{"compound": "c-indium oxide", "system": "+1.5% biaxial strain in the (111) plane", "method": "SevenNet-l3i5 (machine-learned potential)", "strain-induced change in total energy [meV per atom]": 4.062, "direction-averaged in-plane stress σip (positive for tension) [GPa]": 3.122}
{"compound": "Rb2CoF4", "space_group": "I4/mmm", "system": "spins ferromagnetic", "method": "DFT-LDA", "remark": "doubtful: it includes the strain energy of another functional's geometry", "ΔHf [eV per atom]": -2.5}
{"compound": "YGaPbSi", "space_group": "P4/mmm", "method": "SevenNet-l3i5 (machine-learned potential)", "cell volume per atom [A^3/atom]": 23}
{"compound": "ZrCrAs", "space_group": "Pnma", "system": "on the lattice of ZrCrP", "method": "DFT (PBEsol)", "density of states within about 0.4 eV of the Fermi energy [states/eV per atom]": 0.751, "Hill shear modulus [GPa]": 99.58, "polycrystalline Young's modulus (Hill) [GPa]": 261.6, "largest local spin magnetic moment μ_spin [μ_B]": 1.158, "Poisson's ratio (Voigt–Reuss–Hill average)": 0.313, "polycrystalline P-wave velocity [km s⁻¹]": 6.616}
{"compound": "Ga3AlSe3S", "space_group": "P3m1", "system": "at 3 GPa", "method": "HSE06+D3(BJ)", "calculated minimum vertical band gap [eV]": 2.280, "50th-percentile optical transition energy [eV]": 6.042}
{"compound": "BaRhIrSn2", "space_group": "P4/nmm", "method": "PBEsol+DMFT", "largest screened d-shell local moment in the paramagnetic phase [μ_B]": 0.120, "maximum equal-time d-shell moment [μ_B]": 1.117, "quasiparticle mass enhancement": 1.071}
{"compound": "HfRh", "space_group": "P4/mmm", "system": "on the lattice of TaRh", "method": "DFT (PBEsol)", "remark": "doubtful", "elastic constant C11 [GPa]": 410.1, "elastic constant C33 [GPa]": 370.3, "Poisson's ratio (Voigt–Reuss–Hill average)": 0.406, "polycrystalline P-wave velocity [km s⁻¹]": 4.760}
{"compound": "CdBr2", "system": "sheet, -1% uniaxial strain in its plane, at right angles to a shortest lattice vector", "method": "WC", "calculated minimum vertical band gap [eV]": 3.216}
{"compound": "ScAl2C6", "space_group": "P6/mmm", "system": "on the lattice of ScAl2B6", "method": "DFT-LDA", "density of states within about 0.2 eV of the Fermi energy [states/eV per atom]": 0.381}
{"compound": "Pt4AuNi5", "space_group": "P4/mmm", "method": "OFR2", "net magnetization [Bohr magnetons per atom]": 0.5}
{"compound": "Co2Ni2Cu3", "space_group": "Imm2", "method": "vdW-DF2", "calculated bandgap [eV]": 0.0}
{"compound": "CrB-type YGe", "method": "DFT (PBEsol)", "bulk modulus [GPa]": 87}